Calculated properties

Crystal & Symmetry & System & Theory & Remark & Highest zone-center phonon [cm⁻¹] \\
\hline
MgZn$_3$Se$_2$Te$_2$ & P3m1, trigonal & external pressure of 8 GPa & PBEsol & without LO-TO splitting & 363 \\